DFT results

## Hf6CBr12 (R-3)
r2SCAN+rVV10 results
theoretical density: 7.00 g cm⁻³
decomposition energy ΔE_d (compound minus competing phases): 74 meV per atom
cohesion energy: 4.87 eV atom⁻¹

## Ba2Ce4Rh11 (P-3m1)
GGA-PBE results
atomic volume: 20 Å³ per atom

## GeHMe(NMe2)2, 100 °C
B3LYP-D3(BJ) results
energy at the saddle point on the oxide surface: -0.11 eV
reaction energy E_rxn on the oxide substrate: -0.62 eV

## BaTlGeH (P3m1)
r2SCAN+rVV10 results
calculated VBM–CBM gap: 0.1 eV